[hybrid DFT (HSE06)] La4Pd3O8 (I4/mmm), -0.8% biaxial strain in the (001) plane: calculated band gap = 0.00 eV
[HISS+SOC] cubic RhRb3H6 (Fm-3m, cubic), -2.4% [110] uniaxial strain: calculated band gap = 5.15 eV
[hybrid DFT (HSE06)] trigonal WMnBaO6 (P312, trigonal), -1% [11-20] uniaxial strain: calculated band gap = 3.75 eV
[PBE0-1/3] hexagonal AlGaIn2O6 (P-6m2, hexagonal), P = 10 GPa: calculated band gap = 5.42 eV
[DFT (LDA)] tetragonal GaCu2Rh (P4/mmm, tetragonal), +3% [110] uniaxial strain: calculated band gap = 0.00 eV
[hybrid DFT (HSE06)] CdZn3SeTe3 (R3m), at 4 GPa: calculated band gap = 2.06 eV
[HISS] CePdSb (P63/mmc): calculated band gap = 0.00 eV
[hybrid DFT (HSE06)] rhombohedral InYAgNaI6 (R3, rhombohedral), ε_biax = -2% in the (0001) plane: calculated band gap = 3.26 eV